Calculated properties

When an isolated pair of neutral He and Ag atoms (lowest electronic state found, head-on collision, by centre-of-mass energy) is calculated with scalar-relativistic r²SCAN (remark: not checked against measurements), the r_min(E = 1 eV) is 1.715 Å, the r_min(E = 3 eV) is 1.408 Å, the r_min(E = 10 eV) is 1.125 Å, the r_min(E = 30 eV) is 0.883 Å, the r_min(E = 100 eV) is 0.632 Å and the r_min(E = 300 eV) is 0.4439 Å.
When the helium–nickel neutral-atom pair in isolation (lowest electronic state found, head-on collision, vs. center-of-mass energy) is calculated with scalar-relativistic CCSD(T) (remark: not checked against measurements), the r_min(E = 3000 eV) is 0.1218 Å.
We ran scalar-relativistic MP2 on an isolated pair of neutral Br and Pb atoms (lowest electronic state found, head-on collision, by centre-of-mass energy) (remark: not checked against measurements) and found that its r_min(E = 300 eV) is 0.965 Å, its r_min(E = 1000 eV) is 0.715 Å and its r_min(E = 3000 eV) is 0.520 Å.
We ran scalar-relativistic r²SCAN on an isolated pair of neutral Nb and Hf atoms (lowest electronic state found, head-on collision, by centre-of-mass energy) (remark: not checked against measurements; lacks spin-orbit coupling, which matters here) and found that its r_min(E = 1 eV) is 1.764 Å, its r_min(E = 3 eV) is 1.701 Å, its r_min(E = 10 eV) is 1.570 Å, its r_min(E = 30 eV) is 1.389 Å and its r_min(E = 100 eV) is 1.152 Å.
When an isolated pair of neutral B and Cr atoms (lowest electronic state found, head-on collision, by centre-of-mass energy) is calculated with scalar-relativistic LDA (remark: not checked against measurements), the r_min(E = 1000 eV) is 0.3094 Å and the r_min(E = 3000 eV) is 0.1875 Å.
When the carbon–mercury neutral-atom pair in isolation (lowest electronic state found, head-on collision, vs. center-of-mass energy) is calculated with scalar-relativistic MP2 (remark: not checked against measurements), the r_min(E = 1000 eV) is 0.4574 Å and the r_min(E = 3000 eV) is 0.3031 Å.
We ran scalar-relativistic MP2 on the calcium–zirconium neutral-atom pair in isolation (lowest electronic state found, head-on collision, vs. center-of-mass energy) (remark: not checked against measurements) and found that its r_min(E = 3 eV) is 1.925 Å, its r_min(E = 10 eV) is 1.643 Å, its r_min(E = 30 eV) is 1.365 Å, its r_min(E = 100 eV) is 1.065 Å, its r_min(E = 300 eV) is 0.814 Å and its r_min(E = 1000 eV) is 0.564 Å.
When the vanadium–rubidium neutral-atom pair in isolation (lowest electronic state found, head-on collision, vs. center-of-mass energy) is calculated with scalar-relativistic Hartree-Fock (remark: not checked against measurements), the r_min(E = 3 eV) is 2.204 Å, the r_min(E = 10 eV) is 1.736 Å, the r_min(E = 30 eV) is 1.401 Å, the r_min(E = 100 eV) is 1.072 Å, the r_min(E = 300 eV) is 0.816 Å and the r_min(E = 1000 eV) is 0.566 Å.
We ran scalar-relativistic PBE0 on the phosphorus–lead neutral-atom pair in isolation (lowest electronic state found, head-on collision, vs. center-of-mass energy) (remark: not checked against measurements; lacks spin-orbit coupling, which matters here) and found that its r_min(E = 1 eV) is 1.849 Å, its r_min(E = 3 eV) is 1.764 Å, its r_min(E = 10 eV) is 1.595 Å, its r_min(E = 30 eV) is 1.371 Å and its r_min(E = 100 eV) is 1.087 Å.
We ran scalar-relativistic MP2 on the selenium–ruthenium neutral-atom pair in isolation (lowest electronic state found, head-on collision, vs. center-of-mass energy) (remark: not checked against measurements; far from CCSD(T), as second order isn't enough) and found that its r_min(E = 1 eV) is 1.698 Å, its r_min(E = 3 eV) is 1.641 Å and its r_min(E = 10 eV) is 1.515 Å.
We ran scalar-relativistic CCSD(T) on the silicon–xenon neutral-atom pair in isolation (lowest electronic state found, head-on collision, vs. center-of-mass energy) (remark: not checked against measurements) and found that its r_min(E = 1 eV) is 2.345 Å, its r_min(E = 3 eV) is 2.074 Å, its r_min(E = 10 eV) is 1.756 Å, its r_min(E = 30 eV) is 1.457 Å, its r_min(E = 100 eV) is 1.110 Å and its r_min(E = 300 eV) is 0.819 Å.
When the oxygen–yttrium neutral-atom pair in isolation (lowest electronic state found, head-on collision, vs. center-of-mass energy) is calculated with scalar-relativistic r²SCAN (remark: not checked against measurements), the r_min(E = 1000 eV) is 0.4301 Å and the r_min(E = 3000 eV) is 0.2796 Å.
We ran scalar-relativistic Hartree-Fock on an isolated pair of neutral V and Ba atoms (lowest electronic state found, head-on collision, by centre-of-mass energy) (remark: not checked against measurements) and found that its r_min(E = 3 eV) is 2.238 Å, its r_min(E = 10 eV) is 1.794 Å, its r_min(E = 30 eV) is 1.469 Å, its r_min(E = 100 eV) is 1.143 Å, its r_min(E = 300 eV) is 0.878 Å and its r_min(E = 1000 eV) is 0.617 Å.
We ran scalar-relativistic PBE0 on the iridium–lead neutral-atom pair in isolation (lowest electronic state found, head-on collision, vs. center-of-mass energy) (remark: not checked against measurements; lacks spin-orbit coupling, which matters here) and found that its r_min(E = 1 eV) is 1.978 Å, its r_min(E = 3 eV) is 1.914 Å, its r_min(E = 10 eV) is 1.770 Å, its r_min(E = 30 eV) is 1.565 Å and its r_min(E = 100 eV) is 1.301 Å.
We ran scalar-relativistic ωB97M-V on the arsenic–barium neutral-atom pair in isolation (lowest electronic state found, head-on collision, vs. center-of-mass energy) (remark: not checked against measurements) and found that its r_min(E = 1000 eV) is 0.676 Å and its r_min(E = 3000 eV) is 0.476 Å.
We ran scalar-relativistic ωB97M-V on the scandium–arsenic neutral-atom pair in isolation (lowest electronic state found, head-on collision, vs. center-of-mass energy) (remark: not checked against measurements) and found that its r_min(E = 1000 eV) is 0.533 Å and its r_min(E = 3000 eV) is 0.368 Å.